{"compound": "VSTe", "space_group": "P3m1", "system": "same cell size and shape as HfSTe", "method": "PBE", "density of states N(E) averaged over approximately EF ± 0.4 eV [states/eV per atom]": 0.922, "spin polarisation of the electronic states near the Fermi level [%]": 75.59, "maximum site-projected spin moment [μB]": 1.525}
{"compound": "Ga₂AlN₂P", "space_group": "P3m1", "method": "WC", "density of states N(E) averaged over approximately EF ± 0.4 eV [states/eV per atom]": 0.064}